Calculated properties

[optPBE-vdW] triclinic MnZn2WO6 (space group P1), spins parallel: calculated Eg = 0.57 eV
[hybrid DFT (HSE06)] rhombohedral AlB4NP4 (space group R3m), at 10 GPa: calculated Eg = 0.00 eV
[rSCAN] cubic PtCu (space group Pm-3m): calculated Eg = 0.00 eV
[DFT-LDA] trigonal ZrPt2S4Se2 (space group P3m1): calculated Eg = 0.29 eV